Task: estimate the ωB97M-V//ωB97X-D3(BJ) result for the gas-phase dissociative electron attachment e⁻ + GaMe(NHtBu) → Ga(NHtBu) + CH3⁻ (remark: not checked against measurements).
Answer: minimum energy thermochemically required for the reaction at 0 K 1.02 eV

Task: estimate the ωB97M-V//ωB97X-D3(BJ) result for the gas-phase dissociative ionization e⁻ + NH2Br → NHBr + H⁺ + 2 e⁻ (remark: not checked against measurements).
Answer: minimum energy thermochemically required for the reaction at 0 K 17.42 eV